| compound | space group | case | theory | remark | result |
|---|---|---|---|---|---|
| orthorhombic La3Pd4Sb4 (107) surface | No. 71 | - | RPBE | on (107), with the saddle 0.02 eV below the gas | RPBE activation energy for H2O dissociation from the gas phase 0.00 eV |
| orthorhombic Cu5As2 (110) surface | No. 72 | - | RPBE | on (110), next to Cu | RPBE activation energy for H2O dissociation from the gas phase 1.07 eV; RPBE activation energy for H2O* dissociation 1.32 eV; DFT-RPBE transition state energy for dissociative chemisorption of H2O 1.071 eV; RPBE dissociative adsorption energy of H2O (adjacent fragments) 0.59 eV |
| Y3Ni | Pnma | (010) surface | RPBE | on (010), with the saddle 0.49 eV below the gas | RPBE activation energy for H2O dissociation from the gas phase 0.00 eV |
| orthorhombic YZr3N4 (021) surface | No. 65 | - | RPBE | on (021), with the saddle 0.32 eV below the gas | RPBE activation energy for H2O dissociation from the gas phase 0.00 eV |
| tetragonal Ti5SiSb2 (100) surface | No. 140 | - | RPBE | on (100), with the saddle 0.57 eV below the gas | RPBE activation energy for H2O dissociation from the gas phase 0.00 eV |
| YRu2B2 | Fddd | (111) surface | RPBE | on (111), with the saddle 0.45 eV below the gas | RPBE activation energy for H2O dissociation from the gas phase 0.00 eV |
| tetragonal Mo2N (001) surface | No. 141 | - | RPBE | on (001), O next to Mo, H to Mo and N | RPBE activation energy for H2O dissociation from the gas phase 0.43 eV; RPBE activation energy for H2O* dissociation 0.74 eV; DFT-RPBE transition state energy for dissociative chemisorption of H2O 0.43 eV |